Computed values

We ran r2SCAN+rVV10 on substitutional Zn on the Pd site (ZnPd) (site 2 of 2) in PdCa₂ in P31m (substitution level 1/9) and found that its electronic density of states near the Fermi level (within about 0.4 eV) is 0.500 states/eV per atom. We ran PBEsol on substitutional Mn on the Fe site (MnFe) in Ni₅PdPtFe in P4/mmm (substitution level 1/4) and found that its electronic density of states near the Fermi level (within about 0.4 eV) is 1.221 states/eV per atom, its spin polarisation near the Fermi level is -37.17 %, its total spin magnetic moment of the cell is 25.99 μ_B and its highest spin moment of any atom is 3.151 μ_B. When Ti₂WTa₃C₆ in P1̄ is calculated with r2SCAN+SOC, the electronic density of states near the Fermi level (within about 0.4 eV) is 0.325 states/eV per atom. We ran HSE06 on substitutional Ag on the Ti site (AgTi) in Al₂Ti in Cmmm (5.56% Ag-doped) and found that its electronic density of states near the Fermi level (within about 0.4 eV) is 0.337 states/eV per atom. We ran HSE12 on thallium monotelluride in C2/c (remark: doubtful) and found that its electronic density of states near the Fermi level (within about 0.4 eV) is 0.210 states/eV per atom. We ran vdW-DF2 on a neutral Al-site vacancy (VAl) (site 1 of 2) in Al₂CuNiPt₂ in R3m (simulation box of 24 atoms) and found that its electronic density of states near the Fermi level (within about 0.4 eV) is 0.616 states/eV per atom. When a neutral Ge antisite on the As site (GeAs) in Ni₂La₂GeAs in P6̄m2 (simulation box of 24 atoms) is calculated with HSEsol, the electronic density of states near the Fermi level (within about 0.4 eV) is 0.487 states/eV per atom. We ran HSE06 on substitutional Cd on the Ca site (CdCa) in Pd₆Ca₂As₃ in P31m (substitution level 1/6) and found that its electronic density of states near the Fermi level (within about 0.4 eV) is 0.221 states/eV per atom. When substitutional La on the Ti site (LaTi) in rocksalt titanium carbide in Fm3̄m (substitution level 1/16) is calculated with HSE06, the electronic density of states near the Fermi level (within about 0.4 eV) is 0.137 states/eV per atom. We ran LDA on a neutral Sn-site vacancy (VSn) in SnCuAg₂Se₄ in I4̄ (simulation box of 32 atoms) and found that its electronic density of states near the Fermi level (within about 0.4 eV) is 0.659 states/eV per atom. When a neutral La antisite on the Ba site (LaBa) in ZrLaBa₂O₆ in C2/m (simulation box of 30 atoms) is calculated with HSE06, the electronic density of states near the Fermi level (within about 0.4 eV) is 0.690 states/eV per atom. We ran r2SCAN on AlNb₂C MAX phase and found that its electronic density of states near the Fermi level (within about 0.4 eV) is 0.350 states/eV per atom. We ran r2SCAN+SOC on BiZrHf in Pnma and found that its electronic density of states near the Fermi level (within about 0.4 eV) is 0.709 states/eV per atom. We ran HSE06 on dicobalt carbide in Pnnm and found that its electronic density of states near the Fermi level (within about 0.4 eV) is 0.516 states/eV per atom. We ran r2SCAN+SOC on a neutral Y vacancy (7-fold site) in Y4Ir4Ga in C2/m (27-atom cell) and found that its electronic density of states near the Fermi level (within about 0.4 eV) is 0.571 states/eV per atom. When substitutional Mg on the Ag site (MgAg) (4-fold site) in Al₄GaAg₃Ba₂ in P4̄m2 (8.33% Mg-doped) is calculated with BEEF-vdW, the electronic density of states near the Fermi level (within about 0.4 eV) is 0.578 states/eV per atom.